ordered Mg0.5Hg0.5Te [#160], neutral tellurium vacancy defect (next to 1 Hg and 3 Mg), supercell of 28 atoms
functional: r2SCAN
mean outward shift of the defect site's first shell of neighbours: -0.187 Å
largest shift of a host atom: 1.938 Å

CdSn5S6 [#6], neutral tin vacancy defect (site 4 of 5), supercell of 24 atoms
functional: r²SCAN+rVV10
mean outward shift of the defect site's first shell of neighbours: 0.153 Å
largest shift of a host atom: 0.532 Å

icosahedral boron arsenide (B6As), neutral boron on the arsenic site, supercell of 28 atoms
functional: PBE
mean outward shift of the defect site's first shell of neighbours: -0.125 Å
largest shift of a host atom: 0.239 Å

ordered Ge1.5Si1.5N4 [#9], neutral nitrogen vacancy defect (site 4 of 8), supercell of 28 atoms
functional: PBE
mean outward shift of the defect site's first shell of neighbours: -0.072 Å
largest shift of a host atom: 0.159 Å

TaPt3S2Se6 [#6], neutral platinum vacancy defect (next to 2 S and 4 Se), supercell of 36 atoms
functional: PBE+D3(BJ)
mean outward shift of the defect site's first shell of neighbours: 0.037 Å
largest shift of a host atom: 0.186 Å

Ba2ZrTiO6 [#225], neutral zirconium vacancy defect, supercell of 40 atoms
functional: LDA
mean outward shift of the defect site's first shell of neighbours: 0.102 Å
largest shift of a host atom: 0.137 Å

HfZrCN [#31], neutral zirconium vacancy defect, supercell of 32 atoms
functional: PBE
mean outward shift of the defect site's first shell of neighbours: 0.105 Å
largest shift of a host atom: 0.159 Å

fluorite-type CoSi2 [Fm-3m], neutral Co vacancy, 24-atom cell
functional: PBE
mean outward shift of the defect site's first shell of neighbours: -0.025 Å
largest shift of a host atom: 0.025 Å

C15 ZrMo2, neutral molybdenum on the zirconium site, supercell of 24 atoms
functional: PBE
mean outward shift of the defect site's first shell of neighbours: -0.019 Å
largest shift of a host atom: 0.022 Å

ordered In0.5Ga0.5S [#160], neutral indium on the gallium site, supercell of 28 atoms
functional: PBE+D3(BJ)
mean outward shift of the defect site's first shell of neighbours: 0.143 Å
largest shift of a host atom: 0.158 Å

GeSi3C3Sn [#156], neutral silicon on the tin site, supercell of 32 atoms
functional: PBEsol
mean outward shift of the defect site's first shell of neighbours: -0.139 Å
largest shift of a host atom: 0.329 Å

ScInAlN3 [#156], neutral aluminum vacancy defect, supercell of 24 atoms
functional: PBE
mean outward shift of the defect site's first shell of neighbours: 0.144 Å
largest shift of a host atom: 0.177 Å

YNiSb [F-43m], neutral Ni-on-Sb antisite, 24-atom cell
functional: r2SCAN
mean outward shift of the defect site's first shell of neighbours: 0.036 Å
largest shift of a host atom: 0.056 Å

GeSi13 [R3m], neutral Si vacancy (site 9 of 13), 42-atom cell
functional: PBE
mean outward shift of the defect site's first shell of neighbours: -0.255 Å
largest shift of a host atom: 0.560 Å

Hf3Ru3BiAs2 [#143], neutral hafnium vacancy defect, supercell of 27 atoms
functional: PBEsol
mean outward shift of the defect site's first shell of neighbours: -0.036 Å
largest shift of a host atom: 0.552 Å

ordered MnS0.5Se0.5 [#166], neutral sulfur vacancy defect, supercell of 28 atoms
functional: PBEsol
mean outward shift of the defect site's first shell of neighbours: -0.181 Å
largest shift of a host atom: 0.184 Å

AlVSe4 [#82], neutral vanadium on the aluminum site, biaxial ε∥ = +1.2% on (001), 30 atoms/cell
functional: PBEsol
mean outward shift of the defect site's first shell of neighbours: -0.085 Å
largest shift of a host atom: 0.136 Å

Ga5AlP2As4 [#6], neutral arsenic vacancy defect (site 2 of 4), supercell of 24 atoms
functional: PBEsol
mean outward shift of the defect site's first shell of neighbours: -0.157 Å
largest shift of a host atom: 0.393 Å

InAlAsP [#25], neutral phosphorus on the arsenic site, supercell of 32 atoms
functional: PBEsol
mean outward shift of the defect site's first shell of neighbours: -0.063 Å
largest shift of a host atom: 0.069 Å

AgCrS2 [#160], neutral silver on the sulfur site (6-fold site), supercell of 28 atoms
functional: PBEsol
mean outward shift of the defect site's first shell of neighbours: 0.199 Å
largest shift of a host atom: 0.475 Å

CuRh2Se4 [I41/amd], neutral Cu-on-Rh antisite, 28-atom cell
functional: PBEsol
mean outward shift of the defect site's first shell of neighbours: 0.018 Å
largest shift of a host atom: 0.092 Å

wurtzite CdS, neutral sulfur vacancy defect, supercell of 36 atoms
functional: PBE
mean outward shift of the defect site's first shell of neighbours: -0.260 Å
largest shift of a host atom: 0.621 Å

Ti2CN [#166], neutral carbon on the nitrogen site, supercell of 28 atoms
functional: PBE
mean outward shift of the defect site's first shell of neighbours: -0.006 Å
largest shift of a host atom: 0.011 Å

MgZn3O4 [I-42m], neutral Zn vacancy (site 2 of 2), 32-atom cell
functional: PBEsol
mean outward shift of the defect site's first shell of neighbours: 0.276 Å
largest shift of a host atom: 0.276 Å